At the SevenNet-0 (machine-learned potential) level, Si on the P site (site 2 of 3) in triclinic Al4P3Sb [P1, triclinic] (substitution level 1/12) shows a substitution energy of 1.63 eV.
At the DFT-PBE level, a (010)-oriented orthorhombic SrTaNO2 surface [Pmc2_1, orthorhombic] (film 17.2 angstroms in thickness) shows an electron affinity χ of 3.98 eV.
Measurements on bulk LiNbO3 (R3c) find a smallest direct gap of 3.8 eV (single crystal, optical absorption). According to DFT-PBEsol, the (11-20) surface of ferroelectric LiNbO3 [R3c] (10.3 Å film) has a theoretical smallest direct gap of 3.139 eV.
In the lab, SnO (P4/nmm) shows an electron affinity of 3.8 eV (printed film about 4 nm thick, UPS). According to optB88-vdW, an isolated sheet of α-SnO [P4/nmm, tetragonal] (thickness 1 layer) has an electron affinity χ of 2.33 eV.
At the DFT-PBE level, P on the Si site (next to 1 Ge and 3 Si) in orthorhombic GeSi3 [Fmm2, orthorhombic] (16.7% P doping) shows a lattice constant a of 3.846 Å, a b of 9.527 Å, a c-axis lattice parameter of 9.692 Å, an average nearest-neighbor distance at the 4-coordinate dopant site of 2.379 Å and an atomic volume change ΔΩ/Ω0 of -1.359 %.
According to DFT (LDA), a (001)-oriented Ge surface (slab thickness 8.5 Å, H-passivated) has an excess energy per unit surface area vs. the bulk and free H2 molecules of 0.266 J m-2.
According to RPBE, ScTa2NbRe2 [Cm] has a theoretical Eg of 0.00 eV.
At the SevenNet-l3i5 (machine-learned potential) level, a (100)-oriented orthorhombic TiNiSi2 surface [Pmn2_1, orthorhombic] (film 3.8 angstroms in thickness) shows a surface energy of 1.34 J m-2.